Q: What does PBE give for TeMo3O12 [Pm] (remark: doubtful: it includes the strain energy of another functional's geometry)?
A: The energy of formation is -1.41 eV per atom.

Task: estimate the LDA result for KLaSTe [R3m].
Answer: energy of formation -1.72 eV per atom